Calculated properties

We ran the static χ⁽²⁾, static, by perturbation theory on NdAgCs2Br6 (Fm-3m) and found that its largest static d for like polarisations is 0.00 pm/V and its powder-averaged static d is 0.00 pm/V. We ran r2SCAN on In3Se2 (R-3m) and found that its shear modulus is 11 GPa and its Young's modulus is 28 GPa. When Zn4Se3S (P-43m) (temperature: 300) is calculated with Boltzmann equation in the hybrid HSE06, the mean lattice thermal conductivity in HSE06 at 300 K is 15.9 W/(m K), the lattice thermal conductivity in its worst direction at 300 K by the Boltzmann equation in HSE06 is 15.90 W/(m K), the ratio of the best direction's lattice thermal conductivity to the worst's at 300 K by the Boltzmann equation in HSE06 is 1.00, the mean width of the phonons, as a share of their frequency, at 300 K by the Boltzmann equation in HSE06 is 1.30 % and the share of the lattice thermal conductivity that is tunnelling between modes at 300 K by the Boltzmann equation in HSE06 is 2.00 %. When YSe2 (yttrium diselenide) (Immm) is calculated with r2SCAN, the energy of formation is -1.80 eV/atom.